First-principles data

[HSE] zinc-blende GaAs (F-43m), vacancy of Ga, charge 0, spin 3/2, about C3v symmetry, nucleus: As with 4 Ga at 2.45 to 2.47 Å, 6.9 Å from the atom with the most spin, mean of 6 alike: C_Q(⁷⁵As) = 15.1 MHz, asymmetry parameter η = 0.53, N↑ − N↓ in the atom's Voronoi cell = 0.044 electrons, site-projected net spin of s character (PAW sphere) = 0.001 electrons, PAW-sphere p spin population of the atom = 0.026 electrons